DFT results

Crystal & Case & Functional & Remark & Energy barrier measured from the adsorbed state [eV] & Transition state energy with respect to the isolated reactants [eV] & Reverse barrier from the adsorbed products [eV] & Ea,overall incl. desorption (largest energy increase from any state to a later one) [eV] \\
\hline
α-cristobalite SiO2(101) with single silanols (one OH per surface Si) at 4.9 per nm² & reaction O-AlMe(OiPr)* + H → O-AlMe* + iPrOH (ligand's removal by a hydrogen atom; following O-H* + AlMe2(OiPr) → O-AlMe(OiPr)* + CH4; the grafted Al is bonded to one O and one OH of the surface), surface cell area 1.63 nm² & ωB97M-V//r2SCAN+rVV10 & not checked against measurements & 0.93 & 0.97 & 0.40 & 1.23 \\